Simulation summary

InLiNa2P2 [P-4m2] was studied in PET-OMAD-S (machine-learned potential), where its lowest optical phonon at the zone centre (negative if imaginary) equals 94.34 cm⁻¹.

Within SevenNet-l3i5 (machine-learned potential), ordered GaP0.2As0.8 [R3m] (under biaxial strain of -1% in the (0001) plane) is found to have a volume of 22.8 Å³ per atom.